{"formula": "Ca4Ag2Sn", "sg": "R-3m", "xc": "DFT (r2SCAN)", "width of hyperbolic range [eV]": 0.00, "mean interband ε2 from 800 to 2500 nm": 30}
{"formula": "orthorhombic Ni8Ge2Si", "sg": "Immm", "xc": "DFT (r2SCAN)", "width of hyperbolic range [eV]": 0.00, "mean interband ε2 from 800 to 2500 nm": 49}
{"formula": "tetragonal LaNi2Al9", "sg": "I41/amd", "xc": "DFT (r2SCAN)", "width of hyperbolic range [eV]": 0.00, "mean interband ε2 from 800 to 2500 nm": 66}
{"formula": "YPd4Al3", "sg": "R-3m", "xc": "DFT (r2SCAN)", "width of hyperbolic range [eV]": 0.00, "mean interband ε2 from 800 to 2500 nm": 43}